First-principles data

## TlLu(CO3)2 in C2/c
DFT (r2SCAN) results
F_vib(50 K): 95 meV per atom
F_vib(100 K): 91 meV per atom
F_vib(200 K): 77 meV per atom
F_vib(298 K): 56 meV per atom
F_vib(600 K): -41 meV per atom
F_vib(1000 K): -218 meV per atom

## BaSnTe2 in P21/c
r2SCAN+rVV10 results
F_vib(50 K): 14 meV per atom
F_vib(100 K): 4 meV per atom
F_vib(200 K): -31 meV per atom
F_vib(298 K): -77 meV per atom
F_vib(600 K): -265 meV per atom
F_vib(1000 K): -574 meV per atom

## Eu2MgSi2O7 in P-421m
DFT (r2SCAN) results
F_vib(50 K): 78 meV per atom
F_vib(100 K): 76 meV per atom
F_vib(200 K): 66 meV per atom
F_vib(298 K): 49 meV per atom
F_vib(600 K): -38 meV per atom
F_vib(1000 K): -205 meV per atom

## NASICON Ti₂(PO₄)₃
DFT (r2SCAN) results
F_vib(50 K): 88 meV per atom
F_vib(100 K): 87 meV per atom
F_vib(200 K): 79 meV per atom
F_vib(298 K): 64 meV per atom
F_vib(600 K): -11 meV per atom
F_vib(1000 K): -163 meV per atom

## K₃ZnH₅ in I4/mcm
DFT (r2SCAN) results
F_vib(50 K): 94 meV per atom
F_vib(100 K): 91 meV per atom
F_vib(200 K): 77 meV per atom
F_vib(298 K): 57 meV per atom
F_vib(600 K): -37 meV per atom
F_vib(1000 K): -211 meV per atom

## Mg₆ZnCoO₈ in P4/mmm
r2SCAN+U results
F_vib(50 K): 69 meV per atom
F_vib(100 K): 68 meV per atom
F_vib(200 K): 63 meV per atom
F_vib(298 K): 50 meV per atom
F_vib(600 K): -24 meV per atom
F_vib(1000 K): -178 meV per atom

## iron phosphate-II
r2SCAN+U results
F_vib(50 K): 92 meV per atom
F_vib(100 K): 91 meV per atom
F_vib(200 K): 85 meV per atom
F_vib(298 K): 73 meV per atom
F_vib(600 K): 4 meV per atom
F_vib(1000 K): -138 meV per atom

## trirutile-type lithium hexafluorogermanate
DFT (r2SCAN) results
F_vib(50 K): 62 meV per atom
F_vib(100 K): 61 meV per atom
F_vib(200 K): 52 meV per atom
F_vib(298 K): 36 meV per atom
F_vib(600 K): -51 meV per atom
F_vib(1000 K): -222 meV per atom

## chalcopyrite InAlAs2 in I-42d
r2SCAN+rVV10 results
F_vib(50 K): 35 meV per atom
F_vib(100 K): 31 meV per atom
F_vib(200 K): 13 meV per atom
F_vib(298 K): -16 meV per atom
F_vib(600 K): -146 meV per atom
F_vib(1000 K): -377 meV per atom

## RbO₂H₂F in P4̄2₁m
DFT (r2SCAN) results
F_vib(50 K): 141 meV per atom
F_vib(100 K): 137 meV per atom
F_vib(200 K): 123 meV per atom
F_vib(298 K): 102 meV per atom
F_vib(600 K): 8 meV per atom
F_vib(1000 K): -161 meV per atom

## β-cadmium uranate
DFT (r2SCAN) results
F_vib(50 K): 55 meV per atom
F_vib(100 K): 53 meV per atom
F_vib(200 K): 40 meV per atom
F_vib(298 K): 19 meV per atom
F_vib(600 K): -84 meV per atom
F_vib(1000 K): -277 meV per atom

## Rb₂KCrF₆ in I4/m
r2SCAN+U results
F_vib(50 K): 41 meV per atom
F_vib(100 K): 36 meV per atom
F_vib(200 K): 18 meV per atom
F_vib(298 K): -11 meV per atom
F_vib(600 K): -138 meV per atom
F_vib(1000 K): -366 meV per atom

## Co2MnSn in Fm-3m
DFT (r2SCAN) results
F_vib(50 K): 36 meV per atom
F_vib(100 K): 34 meV per atom
F_vib(200 K): 20 meV per atom
F_vib(298 K): -5 meV per atom
F_vib(600 K): -123 meV per atom
F_vib(1000 K): -339 meV per atom

## MgMnIn4S8 in R3m
DFT (r2SCAN) results
F_vib(50 K): 36 meV per atom
F_vib(100 K): 33 meV per atom
F_vib(200 K): 16 meV per atom
F_vib(298 K): -11 meV per atom
F_vib(600 K): -137 meV per atom
F_vib(1000 K): -362 meV per atom

## CuAl₅Se₈ in C2
DFT (r2SCAN) results
F_vib(50 K): 37 meV per atom
F_vib(100 K): 33 meV per atom
F_vib(200 K): 15 meV per atom
F_vib(298 K): -13 meV per atom
F_vib(600 K): -140 meV per atom
F_vib(1000 K): -367 meV per atom

## NdMnSbO in P4/nmm
DFT (r2SCAN) results
F_vib(50 K): 36 meV per atom
F_vib(100 K): 32 meV per atom
F_vib(200 K): 13 meV per atom
F_vib(298 K): -16 meV per atom
F_vib(600 K): -147 meV per atom
F_vib(1000 K): -379 meV per atom

## La₂YScO₆ in P2₁/c
DFT (r2SCAN) results
F_vib(50 K): 54 meV per atom
F_vib(100 K): 52 meV per atom
F_vib(200 K): 41 meV per atom
F_vib(298 K): 21 meV per atom
F_vib(600 K): -78 meV per atom
F_vib(1000 K): -266 meV per atom

## huntite-type yttrium gallium borate in R32
DFT (r2SCAN) results
F_vib(50 K): 101 meV per atom
F_vib(100 K): 100 meV per atom
F_vib(200 K): 94 meV per atom
F_vib(298 K): 82 meV per atom
F_vib(600 K): 17 meV per atom
F_vib(1000 K): -121 meV per atom

## lithium peroxide in P6̄2m
DFT (r2SCAN) results
F_vib(50 K): 74 meV per atom
F_vib(100 K): 74 meV per atom
F_vib(200 K): 68 meV per atom
F_vib(298 K): 56 meV per atom
F_vib(600 K): -15 meV per atom
F_vib(1000 K): -165 meV per atom

## Th₂Pd₂In in P4/mbm
DFT (r2SCAN) results
F_vib(50 K): 16 meV per atom
F_vib(100 K): 8 meV per atom
F_vib(200 K): -24 meV per atom
F_vib(298 K): -67 meV per atom
F_vib(600 K): -244 meV per atom
F_vib(1000 K): -539 meV per atom

## RhNbO₄ in I4₁md
DFT (r2SCAN) results
F_vib(50 K): 73 meV per atom
F_vib(100 K): 72 meV per atom
F_vib(200 K): 65 meV per atom
F_vib(298 K): 51 meV per atom
F_vib(600 K): -27 meV per atom
F_vib(1000 K): -185 meV per atom

## Fe₃Co₃Si₂ in R3m
DFT (r2SCAN) results
F_vib(50 K): 48 meV per atom
F_vib(100 K): 47 meV per atom
F_vib(200 K): 38 meV per atom
F_vib(298 K): 19 meV per atom
F_vib(600 K): -78 meV per atom
F_vib(1000 K): -265 meV per atom

## LiBa₂AlS₄ in P2₁/m
r2SCAN+rVV10 results
F_vib(50 K): 39 meV per atom
F_vib(100 K): 35 meV per atom
F_vib(200 K): 17 meV per atom
F_vib(298 K): -11 meV per atom
F_vib(600 K): -137 meV per atom
F_vib(1000 K): -362 meV per atom

## barium diselenite in P2₁/c
DFT (r2SCAN) results
F_vib(50 K): 59 meV per atom
F_vib(100 K): 56 meV per atom
F_vib(200 K): 41 meV per atom
F_vib(298 K): 18 meV per atom
F_vib(600 K): -90 meV per atom
F_vib(1000 K): -288 meV per atom

## Ba₃Sn₂MoO₉ in C2/m
r2SCAN+U results
F_vib(50 K): 54 meV per atom
F_vib(100 K): 52 meV per atom
F_vib(200 K): 40 meV per atom
F_vib(298 K): 20 meV per atom
F_vib(600 K): -81 meV per atom
F_vib(1000 K): -272 meV per atom

## Sc₉Al₃N₂ in P3̄m1
DFT (r2SCAN) results
F_vib(50 K): 45 meV per atom
F_vib(100 K): 43 meV per atom
F_vib(200 K): 31 meV per atom
F_vib(298 K): 10 meV per atom
F_vib(600 K): -97 meV per atom
F_vib(1000 K): -296 meV per atom

## Ba₂PrRuO₆ in C2/m
DFT (r2SCAN) results
F_vib(50 K): 51 meV per atom
F_vib(100 K): 48 meV per atom
F_vib(200 K): 33 meV per atom
F_vib(298 K): 10 meV per atom
F_vib(600 K): -100 meV per atom
F_vib(1000 K): -303 meV per atom

## Li₈CeO₆ in R3̄
DFT (r2SCAN) results
F_vib(50 K): 71 meV per atom
F_vib(100 K): 70 meV per atom
F_vib(200 K): 64 meV per atom
F_vib(298 K): 51 meV per atom
F_vib(600 K): -25 meV per atom
F_vib(1000 K): -180 meV per atom

## BaLaCuTe₃ in P2₁/m
r2SCAN+rVV10 results
F_vib(50 K): 16 meV per atom
F_vib(100 K): 7 meV per atom
F_vib(200 K): -25 meV per atom
F_vib(298 K): -68 meV per atom
F_vib(600 K): -247 meV per atom
F_vib(1000 K): -544 meV per atom

## Mg₂ZnTe₃ in Cc
r2SCAN+rVV10 results
F_vib(50 K): 27 meV per atom
F_vib(100 K): 21 meV per atom
F_vib(200 K): -4 meV per atom
F_vib(298 K): -39 meV per atom
F_vib(600 K): -190 meV per atom
F_vib(1000 K): -450 meV per atom

## lithium iron hydroxyphosphate in P1̄
r2SCAN+U results
F_vib(50 K): 112 meV per atom
F_vib(100 K): 112 meV per atom
F_vib(200 K): 106 meV per atom
F_vib(298 K): 95 meV per atom
F_vib(600 K): 30 meV per atom
F_vib(1000 K): -106 meV per atom

## AgOF in P1̄
DFT (r2SCAN) results
F_vib(50 K): 38 meV per atom
F_vib(100 K): 31 meV per atom
F_vib(200 K): 7 meV per atom
F_vib(298 K): -28 meV per atom
F_vib(600 K): -176 meV per atom
F_vib(1000 K): -431 meV per atom